Calculated properties

crystal & theory & remark & result \\
\hline
aqueous-phase conversion of [Fe(OH)2(H2O)4]⁺ to [Fe(OH)3(H2O)3] with release of H⁺ & ωB97M-V/SMD//B3LYP-D4 with no outer waters and a literature proton hydration energy & this method missed its lab check; the method's mean absolute error on like measurements is 4.1 log units & acid ionization constant (pK_a) at 25 °C 5.0; standard Gibbs free energy of reaction at 25 °C 28.7 kJ mol⁻¹ \\
deprotonation of aqueous [FeCl3(H2O)3] to give [FeCl3(OH)]⁻, 2 H2O and H⁺ & LC-ωPBE-D3(BJ)/SMD//B3LYP-D4 with no outer waters and a literature proton hydration energy & the same calculation in ωB97M-V/SMD missed its lab check; the method's mean absolute error on like measurements is 4.1 log units & acid ionization constant (pK_a) at 25 °C -2.4 \\